Calculated properties

| crystal | case | theory | remark | E_seg^FS (substitutional site in bulk Cu → most stable site on either fracture surface, negative = bound) [eV] |
|---|---|---|---|---|
| Ta impurity in the Σ27 (115)/[1-10] symmetrical tilt grain boundary of fcc Cu | one solute per 1.00 nm² of boundary area | r²SCAN | not checked against measurements | -0.25 |